Simulation summary

A (100)-oriented surface of Ni₂V₂O₇ (P2₁/c, no. 14) was studied in r2SCAN+U, where its surface energy per unit area equals 0.85 J m-2.

Within r²SCAN, the (101) surface of K4HfO4 (P-1) is found to have a surface energy per unit area of 0.36 J m-2.

Within RPA, on RPBE's structures, a (110)-oriented surface of PtGeSb (P2/m, no. 10) is found to have a ΔE_ads of OH at the RPA level of -0.22 eV, an adsorption energy ΔE_ads of O at the random-phase approximation (RPA) level of 0.01 eV and a RPA relative adsorption energy E_ad(O) − E_ad(OH) of 0.23 eV.

The (111) surface of La2InTe (Cmcm) was studied in r²SCAN, where its vacuum work function equals 3.13 eV.

BiP₅ (Cmc2₁, no. 36) was studied in r2SCAN+rVV10, where its mass density equals 4.35 g/cm3, its energy above the lowest-energy combination of other phases equals 81 meV per atom and its E_coh equals 3.30 eV/atom.

Within r²SCAN, the (310) surface of HfZrZn2 (Fm-3m) is found to have a vacuum work function of 3.91 eV.

A Zn interstitial (Znᵢ) in YTa₃N₆ (P2₁/m, no. 11) was studied in r²SCAN, where its Zn binding energy (one added atom) equals -1.79 eV, its intercalation voltage for one added Zn atom equals -0.90 V, its relaxation volume Ω_rel of an interstitial zinc atom equals 17.4 Å³ and its M_tot(host cell + one Zn atom) − M_tot(host cell) equals 0.00 μ_B.

Nb6Ni7 (R-3m) was studied in r²SCAN, where its mass density equals 9.02 g/cm3, its energy above the lowest-energy combination of other phases equals 17 meV per atom, its E_coh equals 5.69 eV/atom and its electronic density of states at the Fermi level N(E_F) equals 0.80 per eV per atom.

Within HSE06, FeGa2O4 (Imma) is found to have a calculated minimum direct energy gap of 1.25 eV, a mass density of 5.91 g/cm3 and an energy above the lowest-energy combination of other phases of 18 meV per atom.

LuSn3 (Cmcm) was studied in r²SCAN, where its bulk modulus K equals 64 GPa.

Within r²SCAN, NaCaYF6 (P3) is found to have an E_f of -4.11 eV/atom.

A neutral Hg vacancy in Hg2ZnTe3 (Cc) was studied in r2SCAN+rVV10, where its net moment change per monovacancy (ΔM_vac) equals 0.00 μ_B.